Computed values

* inverse spinel MgIn<sub>2</sub>O<sub>4</sub> in P4<sub>1</sub>22, wavelength: 266, thickness: 1200, diameter: 40, bias: 3, gap: HSE06, bands: semilocal: HSE06, with r2SCAN's spin-orbit correction calculated photodiode band gap 3.05 eV
* alpha-GeSe in Pnma, wavelength: 670, thickness: 2500, diameter: 30, bias: 5, gap: HSE06, bands: semilocal: HSE06, with r2SCAN's spin-orbit correction calculated photodiode band gap 1.33 eV
* Zn<sub>4</sub>Ga<sub>5</sub>Al<sub>3</sub>O<sub>16</sub> in R-3m, wavelength: 213, thickness: 1000, diameter: 30, bias: 2, gap: HSE06, bands: semilocal: HSE06, with r2SCAN's spin-orbit correction calculated photodiode band gap 4.88 eV
* CuBSe<sub>2</sub> in Pna2<sub>1</sub>, wavelength: 355, thickness: 2000, diameter: 80, bias: 5, gap: HSE06, bands: semilocal: HSE06, with r2SCAN's spin-orbit correction calculated photodiode band gap 2.57 eV
* LuYGaSbO7 in P4122: HSE06, with r2SCAN's spin-orbit correction calculated photodiode band gap 4.21 eV
* In<sub>3</sub>As<sub>2</sub>P in Imm2, wavelength: 850, thickness: 1500, diameter: 30, bias: 3, gap: HSE06, bands: hse06: HSE06, with r2SCAN's spin-orbit correction calculated photodiode band gap 0.65 eV
* HgGaAlSiAs<sub>4</sub> in I-4, wavelength: 940, thickness: 600, diameter: 5, bias: 1.2, gap: HSE06, bands: hse06: HSE06, with r2SCAN's spin-orbit correction calculated photodiode band gap 0.82 eV